First-principles data

At the HSE06 level, In substituting for Sr (4-fold site) in SrHfO3 (Cmcm) (1 in 8) shows a calculated widest DOS gap near the Fermi level EF of 2.321 eV, a calculated energy of the lowest unoccupied state relative to the highest occupied state of 1.260 eV, a M_tot per cell of 1 μB and a largest atomic spin magnetic moment of 0.273 μB. Experiment gives undoped SrHfO3 (cubic perovskite, Pm-3m) a band gap of 6.1 eV.

At the HISS level, the (100) surface plane of AsIn6P5 (C2) (film thickness 12.5 Å) (remark: doubtful: it includes the strain energy of another functional's geometry) shows an E_surf of 0.76 J/m2.

At the vdW-DF-cx level, a thin film exposing the (100) face of HfNb2Si2 (thickness: approx. 10 Å, indexing: ordered cell) shows an electron work function of 3.88 eV.

At the r2SCAN level, GeScTe (P4/nmm) shows an a of 3.865 Å, a cell length c of 8.943 Å, a crystallographic density Dx of 6.096 g/cm^3, a mean NN distance of 2.858 Å and a shortest interatomic distance of 2.733 Å.

At the r2SCAN level, In at the Zn position in Cd3Se4Zn (P-43m) (substitution level 1/4) shows an energy of substitution of 1.03 eV.

At the rev-vdW-DF2 level, Al5GaS6 (Cm) shows a reciprocal of the direction-averaged inverse hole effective mass of 1.037 mₑ and a formation energy referenced to the C2/m phases of GaS and AlS of -2.873 meV/atom.

At the HISS level, the (001) surface plane of Ga2Os (Fddd) (film thickness 4.3 Å) (remark: doubtful: the k-mesh, or the interpolation on it, may be too coarse) shows an electron work function of 4.85 eV.

According to HSE06, the (010) surface plane of AlGaIn2Se6 (C2/c) (film thickness 8.2 Å) has an ionization energy of 6.25 eV.

According to MACE-MPA-0 (machine-learned potential), Hg2MgO3 (Cmc2_1) has a formation energy of -1.15 eV atom⁻¹.

At the r2SCAN level, a sheet of SnPt2S2Se4 (C2/m) (2 layers) shows a conduction band minimum below the vacuum level of 4.68 eV.

At the r2SCAN level, the (110) surface plane of NiO4Ta (I4_1md) (film thickness 11.6 Å) shows an E_surf of 1.10 J/m2.

At the r2SCAN level, Ge5PbSe5SnTe2 (Imm2) shows a formation energy of -0.19 eV atom⁻¹.

According to PBEsol, In at the Mn position in Heusler Co2MnSi (substitution level 1/8) has an energy of substitution of 1.98 eV.

At the HSE06 level, the (110) surface plane of Ir2La4Rh (C2/m) (film thickness 12.2 Å) (remark: doubtful: it includes the strain energy of another functional's geometry) shows an E_surf of 0.99 J/m2.

At the LDA level, AuPd3Sb8 (R-3) shows a calculated band gap of 0.00 eV.

At the HSE06 level, Hf substituting for Bi in rhombohedral BiFeO3 (R3c) (1 in 6) shows a calculated widest DOS gap near the Fermi level EF of 1.489 eV, a calculated energy of the lowest unoccupied state relative to the highest occupied state of 1.131 eV, a M_tot per cell of 1 μB and a largest atomic spin magnetic moment of 4.076 μB.

At the r2SCAN level, the (101) surface plane of Al2CuSe4 (I-42m) (film thickness 19.1 Å) shows a DOS near EF (about ±0.2 eV) of 0.675 states/eV per atom.

According to r2SCAN, Au at the Mg position in Mg6O8Si (Fm-3m) (substitution level 1/12) (remark: doubtful) has a calculated widest DOS gap near the Fermi level EF of 1.615 eV.

According to r2SCAN, Ag2SrZn2 (P4/nmm) has a DOS near EF (about ±0.2 eV) of 0.463 states/eV per atom.

At the optB88-vdW level, AsGa2InN2 (P3m1) shows a DOS near EF (about ±0.2 eV) of 0.086 states/eV per atom.

According to r2SCAN, Ni at the Pt position in PtTa (P4/nmm) (substitution level 1/16) has an a of 3.333 Å, a cell length c of 5.964 Å, an avg. dopant–NN distance (14 neighbors) of 2.928 Å and a relative change in volume per atom of -0.820 %.

According to PBEsol, a thin film exposing the (101) face of TiZn3Zr2 (approx. thickness: 12 Å, orientation: {310} (parent cubic basis), substitution: Mg for outermost Zn) has a calculated band gap of 0.00 eV.

According to HISS, the (010) surface plane of Mo2NiW3 (Amm2) (film thickness 8.1 Å) has an electron work function of 4.09 eV.

At the r2SCAN-L level, FeCo2PdNi4 (Pmmm) shows a magnetic moment per atom of 1.16 Bohr magnetons per atom.